formula & space group & case & theory & density of states within about 0.4 eV of the Fermi energy [states/eV per atom] & spin polarisation near the Fermi level [%] & M_tot per cell [Bohr magnetons] & maximum local spin moment [Bohr magnetons] \\
\hline
CoNi3Si4Zr2 & P-4m2 & point defect Ni_{Co}^0, 40-atom simulation cell & PBEsol & 0.486 & 2.79 & 1.148 & 0.433 \\
Cu2YZn3 & P6/mmm & point defect Gd_{Y}, 1-in-6 replacement & PBEsol & 0.467 & -2.57 & 7.187 & 7.033 \\